Task: estimate the rev-vdW-DF2 result for Al/Ru-terminated RuAl(110) with adsorbed CH3C(C)C(CH)CH3.
Answer: shortest adsorbate-to-substrate C–Ru bond distance 2.01 Å, shortest adsorbate-to-substrate C–Al bond distance 2.10 Å, shortest adsorbate-to-substrate H–Ru bond distance 1.92 Å, longest intra-adsorbate C-C bond length 1.50 Å and intra-adsorbate C–H bond length 1.18 Å